Computed values

We ran r2SCAN meta-GGA on olivine-type Mg2GeS4 (T/K = 600) and found that its a-axis lattice thermal conductivity is 1.6 W m-1 K-1, its b-axis lattice thermal conductivity is 2.1 W m-1 K-1 and its κph ∥ c is 2.8 W m-1 K-1.
When rhombohedral B4C (space group R-3m, rhombohedral) (T/K = 600) is calculated with r2SCAN meta-GGA, the κph is 58 W m-1 K-1, the phonon thermal conductivity of the isotopically pure crystal is 63 W m-1 K-1, the phonon thermal conductivity for a grain size of 100 nm is 32 W m-1 K-1, the lattice thermal diffusivity is 14 mm²/s, the CV is 4.28 MJ/(m³ K) and the heat-capacity-weighted phonon–phonon linewidth in per cent of frequency is 0.43.
We ran r2SCAN meta-GGA on LaBN2 (space group P-1, triclinic) (T/K = 600) and found that its κph is 2.2 W m-1 K-1, its phonon thermal conductivity of the isotopically pure crystal is 2.2 W m-1 K-1, its phonon thermal conductivity for a grain size of 100 nm is 1.8 W m-1 K-1, its lattice thermal diffusivity is 0.79 mm²/s, its CV is 2.76 MJ/(m³ K) and its heat-capacity-weighted phonon–phonon linewidth in per cent of frequency is 2.7.
When YMoO3 (space group Pnma, orthorhombic) (T/K = 300) is calculated with r2SCAN+U, the a-axis lattice thermal conductivity is 2.1 W m-1 K-1, the b-axis lattice thermal conductivity is 2.0 W m-1 K-1 and the κph ∥ c is 1.7 W m-1 K-1.